DFT results

| compound | space group | system | method | result |
|---|---|---|---|---|
| Be3B2O3N2 | No. 160 | - | r2SCAN | G 233 GPa; E 549 GPa |
| Tl2Ba2O3 | R-3m | - | HSE06 | calculated band-gap energy 2.69 eV |
| Mg24Pt16Zn9 | No. 160 | - | r2SCAN | V/N 17.0 Å³ per atom |
| Ta3P4 | Imm2 | - | r2SCAN | net magnetization 0.04 Bohr magnetons per atom |
| PaV2Si2C | No. 123 | - | PBEsol | G 136 GPa; E 334 GPa |
| LiMg7Sn3VO16 | No. 3 | - | r2SCAN | mass per unit volume 4.44 g/cm³; decomposition energy (negative if stable) 53 meV/atom; cohesive energy Ec 5.14 eV atom⁻¹ |
| PdHfF8 | No. 12 | - | r2SCAN+rVV10 | V/N 12.5 Å³ per atom |
| Laves phase Mg2Cu3Si (10-10) | - | - | r2SCAN | E_surf 1.33 J/m2 |
| RuAl2 | Fddd | - | r2SCAN | G 115 GPa; E 286 GPa |
| Rb13Ag2P5 | No. 164 | - | r2SCAN+rVV10 | V/N 33.6 Å³ per atom |
| CsMg4Al8P3Te12 | I-4 | - | r2SCAN | G 19 GPa; E 48 GPa |
| MnMoN2 | No. 57 | - | r2SCAN | maximum local magnetic moment 3.81 μB; μ0M 0.00 T; lowest energy among non-FM spin configurations, referenced to FM -307 meV per magnetic atom |
| Al3SbTe6 | No. 163 | - | r2SCAN | G 6 GPa; E 16 GPa |
| Cs2MgTiO4 | No. 29 | - | r2SCAN+rVV10 | incompressibility 57 GPa |
| RbYO2 | R-3m | (10-17) surface | r2SCAN+rVV10 | E_surf 0.81 J/m2 |
| MgPt3 | Pm-3m | (111) surface | r2SCAN | E_surf 1.60 J/m2 |